DFT results

Compound & Space group & Method & Density of states at the Fermi energy [per eV per atom] \\
\hline
Zn5Ga & Amm2, #38 & r²SCAN & 0.24 \\
VRh3Zn2 & Cmmm, #65 & r²SCAN & 0.39 \\
Y5BiSe4 & C2/m, #12 & r²SCAN+rVV10 & 0.48 \\
CaRu2B2 & I4/mmm, #139 & r²SCAN & 0.36 \\
V7Al & Cmmm, #65 & r²SCAN & 1.16 \\
Mn2Au8In & C2/m, #12 & r²SCAN & 0.27 \\
YMgSn3 & Pbcm & r²SCAN & 0.45 \\
Pd9Ag2Au & P4/mmm, #123 & r²SCAN & 1.12 \\
ScAu2 & I4/mmm, #139 & r²SCAN & 0.34 \\
YAm4N5 & I4/m, #87 & r²SCAN & 0.81 \\
Y3TiPt12 & P4/mmm & r²SCAN & 0.59 \\
ScIrZn2 & Pmmn & r²SCAN & 0.44 \\
VNiZn2 & P4mm, #99 & r²SCAN & 0.39 \\
La2MgPd3P4 & P-4m2 & r²SCAN & 0.32 \\
Y2B3C2 & Cmmm & r²SCAN & 0.29 \\
Mn3Rh5B2 & P4/mbm, #127 & r²SCAN & 0.40 \\